Computed values

When orthorhombic CuDy2SrO5 (Pnma, orthorhombic) is calculated with r²SCAN, the enthalpy of formation is -3.0 eV/atom.

We ran r²SCAN on cubic GaSi23 (Pm-3n, cubic) and found that its enthalpy of formation is 0.1 eV/atom.

When tetragonal Pt2Pd6Fe (P42/mnm, tetragonal) is calculated with r²SCAN, the enthalpy of formation is -0.1 eV/atom.

When rhombohedral NpBrClF (R3m, rhombohedral) is calculated with r²SCAN+rVV10, the enthalpy of formation is -2.9 eV/atom.

We ran r²SCAN on monoclinic Ag5Se2F2 (C2/m, monoclinic) and found that its enthalpy of formation is -0.6 eV/atom.

When orthorhombic RuRb3H7 (Fmm2, orthorhombic) is calculated with r²SCAN, the enthalpy of formation is -0.3 eV/atom.

We ran r²SCAN on cubic Ir4Ca3Ge13 (Pm-3n, cubic) and found that its enthalpy of formation is -0.4 eV/atom.

We ran r²SCAN on trigonal RhCu2Sr3O9 (P-3m1, trigonal) and found that its enthalpy of formation is -1.7 eV/atom.

We ran r²SCAN on monoclinic Cu2Pt3Ti2 (C2/m, monoclinic) and found that its enthalpy of formation is -0.7 eV/atom.

When CoMnTeO6 (P42nm) is calculated with r²SCAN+U, the enthalpy of formation is -1.5 eV/atom.

We ran r²SCAN on triclinic Ti6BaO13 (P-1, triclinic) and found that its enthalpy of formation is -3.4 eV/atom.

When rhombohedral Cu17MgLa (R3m, rhombohedral) is calculated with r²SCAN, the enthalpy of formation is 0.0 eV/atom.